First-principles data

Task: estimate the PBE result for MnFe3B4 (Pm) ((001) biaxial strain, ε = -2%).
Answer: electronic DOS in a window of about ±0.2 eV centered on the Fermi energy 0.606 states/eV per atom, spin polarization near the Fermi level -68.45 % and maximum local spin moment 1.659 μ_B

Q: What does PBE+D3 give for Al2B2N3P (R3m)?
A: The electronic DOS in a window of about ±0.2 eV centered on the Fermi energy is 0.065 states/eV per atom.

Task: estimate the LAK result for MoAs (I41md) (in the unit cell of NbAs).
Answer: electronic DOS in a window of about ±0.2 eV centered on the Fermi energy 0.643 states/eV per atom and mean Fermi speed 3.784 10⁵ m/s

Q: What does PBE give for NbReS4 (P-6m2) (at 1.5 GPa)?
A: The electronic DOS in a window of about ±0.2 eV centered on the Fermi energy is 0.725 states/eV per atom.

Task: estimate the PBEsol result for Co2Pd (P-3m1) (-3% (0001) biaxial strain, out-of-plane dimension fixed).
Answer: electronic DOS in a window of about ±0.2 eV centered on the Fermi energy 0.775 states/eV per atom, mean Fermi speed 4.124 10⁵ m/s, spin polarization near the Fermi level -54.35 %, maximum local spin moment 1.698 μ_B, strain energy 40.61 meV atom⁻¹ and ⟨σ_∥⟩ (tension positive) -19.61 GPa

Q: What does r²SCAN give for TaMoCuAl5 (P4/mmm) (-1% biaxial strain in the (001) plane)?
A: The electronic DOS in a window of about ±0.2 eV centered on the Fermi energy is 0.342 states/eV per atom, the strain energy is 3.418 meV atom⁻¹ and the ⟨σ_∥⟩ (tension positive) is -3.751 GPa.

Q: What does AM05 give for MoPt (P4/mmm)?
A: The electronic DOS in a window of about ±0.2 eV centered on the Fermi energy is 0.930 states/eV per atom and the mean Fermi speed is 4.348 10⁵ m/s.

Task: estimate the r²SCAN result for InBAs2 (R3m).
Answer: electronic DOS in a window of about ±0.2 eV centered on the Fermi energy 0.049 states/eV per atom